DFT results

Lu4Te3S4 (space group C2/m) by DFT (LDA) (remark: doubtful: it includes the strain energy of another functional's geometry) => ΔE$_{f}$ -1.68 eV per atom
trigonal Au$_{4}$Ga$_{3}$P$_{3}$ (space group P3m1) by DFT-HSE06 => ΔE$_{f}$ 0.14 eV per atom
Ni3AgCu2In2 (space group R3m) by r2SCAN+rVV10 (remark: doubtful: it includes the strain energy of another functional's geometry) => ΔE$_{f}$ 0.03 eV per atom
tetragonal BaCuGa$_{3}$ (space group I4mm), (001) biaxial strain, ε = +2.4% by PET-OMat-S (machine-learned potential) => volume 22.5 Å³/atom